First-principles data

| Crystal | System | Theory | Remark | Result |
|---|---|---|---|---|
| one Nb atom on free-standing monolayer 1H-MoS2 with two neighbouring empty S columns | - | rev-vdW-DF2 on r2SCAN+rVV10 geometries | the same calculation in r2SCAN+rVV10 missed its lab check; a lower state that displaces an atom of the sheet isn't counted | adsorption energy at the most stable site, relative to the isolated atom (positive = bound) 6.75 eV; ΔE at the most stable site, relative to an adatom on the defect-free sheet -3.78 eV |
| a-Ta2O5 (4.7 OH/nm²) | reaction [C2H3O2]* + HfCl4 → Cl* + [C2H3O2]HfCl3* at a full inhibitor layer of acetic acid (bound by AcOH + OH* → C2H3O2* + H2O; 3.9 per nm²), less one molecule per cell,, 1.27 nm² cell | r2SCAN+rVV10 | not checked against measurements; from a constrained structure, not a true saddle; one patch of a glass that a learned potential made; the slab has a lower form | TS energy relative to separated reactants -1.88 eV; activation barrier from the adsorbed state 0.16 eV |